compound & symmetry & system & theory & remark & surface energy [J/m^2] \\
\hline
(11-1) monoclinic ZrHf3O surface & Cm & - & DFT (r2SCAN) & - & 2.07 \\
(0001) rhombohedral Co4Fe5Ge surface & R-3m & - & DFT (r2SCAN) & - & 2.22 \\
(110) orthorhombic ZrHf2O surface & Cmmm & - & DFT (r2SCAN) & - & 2.13 \\
(100) cubic AlPd6Y12 surface & Im-3 & - & DFT (r2SCAN) & - & 1.23 \\
Ni3InGa2 & P6/mmm & (0001) surface, no spin & DFT (PBEsol) & - & 1.53 \\
(112) orthorhombic CoNbB2 surface & Pnma & - & DFT (r2SCAN) & - & 3.10 \\
VCrC & P21212 & (101) surface & DFT (r2SCAN) & - & 2.82 \\
Ti2SnO6 & P-31m & (10-11) surface & r2SCAN+rVV10 & - & 1.18 \\
(101) tetragonal HgSb2 surface & I4122 & - & r2SCAN+rVV10 & - & 0.38 \\
(31-2) monoclinic U2Y3O10 surface & C2/m & - & DFT (r2SCAN) & - & 0.94 \\
AgMgGaSe3 & Cm & (51-2) surface & r2SCAN+rVV10 & - & 0.52 \\
(120) orthorhombic Zn10YCa surface & Pmmm & - & DFT (r2SCAN) & - & 1.15 \\
HgCd4Te5 & R3m & (11-26) surface & r2SCAN+rVV10 & perhaps lowered by a distortion & 0.47 \\
(0001) rhombohedral Bi4Te3S3 surface & R3m & - & r2SCAN+D4 & - & 0.13 \\
(102) chalcopyrite zinc silicon nitride surface & - & - & DFT (r2SCAN) & - & 2.40 \\
(31-1) monoclinic OsPrBa2O6 surface & C2/m & - & DFT (r2SCAN) & - & 1.15 \\
(100) orthorhombic Cd5Te4S surface & Imm2 & - & r2SCAN+rVV10 & - & 0.38 \\
1T-PtS2 & P-3m1 & (0001) surface & r2SCAN+D4 & - & 0.17 \\
LiCaP & Pnma & (013) surface & r2SCAN+U & - & 0.94 \\
(20-21) hafnium indium carbide MAX phase surface & P63/mmc & - & DFT (r2SCAN) & - & 2.01 \\
(102) tetragonal NiUAs2 surface & P4/nmm & - & DFT (r2SCAN) & - & 1.13 \\
(010) orthorhombic Ga2PbO4 surface & Ama2 & - & r2SCAN+rVV10 & - & 1.09 \\
(10-14) rhombohedral BaCdC2O6 surface & R-3 & - & DFT (r2SCAN) & - & 0.40 \\
(111) half-Heusler PdMgSb surface & - & - & DFT (PBEsol) & - & 0.93 \\